{"formula": "Cu diffusion along the Al(111)/N-terminated TiN(111) coincidence interface", "case": "matched at 13:12 surface cells, rotated by 16.1°, TiN strained by -1.7% and -1.7%", "xc": "GGA-PBEsol", "remark": "the same calculation in r2SCAN missed its lab check; an idealized interface; the clean interface may be only metastable", "diffusion barrier of the Cu_AlV_Al pair along [-101] [eV]": 0.49, "diffusion barrier of the Cu_AlV_Al pair along [1-21] [eV]": 0.49, "Cu interstitial(cy) migration barrier along [-101] [eV]": 0.83, "Cu interstitial(cy) migration barrier along [1-21] [eV]": 0.83}